DFT results

With HSE06 hybrid DFT, we obtain for AlGaV2O8 [Cm] a computed band-gap energy of 3.93 eV.

Calculations on La3YSc2Se3S3 [Cm] with DFT (PBEsol) yield a Debye temperature from elastic wave velocities of 318.7 K.

Calculations on MgSr2Al7 [P-4m2] with PET-OMat-S (machine-learned potential) yield an enthalpy of formation of -0.22 eV/atom.

Calculations on InGa2Al2Sb5 [I-4m2] with DFT (PBEsol) yield a frequency of the lowest Γ-point optical mode (negative values denote imaginary frequencies) of 36.61 cm-1, a mean κ_lat (T = 300 K) of 12.13 W/mK, an in-plane (⊥ c) lattice thermal conductivity at 300 K of 14.17 W/mK and an orientation-averaged phonon thermal conductivity at 300 K for isotopically pure material of 12.25 W/mK.